{"compound": "OH-terminated amorphous InGaZnO4 (6.9 OH/nm²)", "system": "reaction O-H* + WF6 → O-WF5* + HF (first ligand exchange), 1.16 nm² cell", "method": "r²SCAN+rVV10", "remark": "this method missed its lab check on barriers; a lower path may exist; one patch of a glass that a learned potential made; other bonds change too", "activation barrier (from the adsorbed state) [eV]": 0.42, "transition-state energy (relative to the separated reactants) [eV]": -1.40, "reverse barrier (from the adsorbed products) [eV]": 0.31, "overall barrier (largest rise from any state to a later one, desorption included) [eV]": 0.98}
{"compound": "MoCl5 adsorbed on Mo(111)", "method": "rev-vdW-DF2", "remark": "some starts fell apart, so it may be short-lived", "shortest bond from adsorbate Mo to surface Mo [Å]": 2.82, "shortest bond from adsorbate Cl to surface Mo [Å]": 2.35, "longest Mo-Cl bond length within the adsorbate [Å]": 2.62}